Simulation summary

[HSE06@PBE] MoSSe, sheet (remark: doubtful): ionization potential = 6.15 eV